{"formula": "cubic Cu3N", "sg": "Pm-3m, cubic", "case": "chromium incorporated on the copper sublattice, x_Cr = 2.08%", "xc": "r2SCAN", "lattice constant a [Å]": 3.794, "mean distance from the doped site to its 2 nearest neighbours [Å]": 2.018, "change in volume per atom [%]": 0.459}
{"formula": "monoclinic As2Cs2In2O", "sg": "C2/m, monoclinic", "case": "tellurium incorporated on the arsenic sublattice, 1 of 8 replaced", "xc": "r2SCAN", "remark": "doubtful: the k-mesh, or the interpolation on it, may be too coarse", "substitution energy [eV]": 0.1}